DFT results

Task: estimate the LAK on r²SCAN geometries result for a Ga atom (bonded to 4 O; 2.26 Å from the defect) at interstitial H (charge -1; as a hydroxyl; nearest metals Ga at 2.3 Å, Zn at 2.4 Å, Zn at 2.7 Å, Ga at 2.8 Å and In at 2.9 Å) in amorphous InGaZnO4 with a low mass density of 5.53 g cm⁻³ (remark: such values missed their lab check; a learned potential made the glass; metals trap two of the electrons, and in HSE06 such forms are almost never as stable as charge +1).
Answer: ⁷¹Ga quadrupole coupling C_Q (eQV_zz/h) 21.5 MHz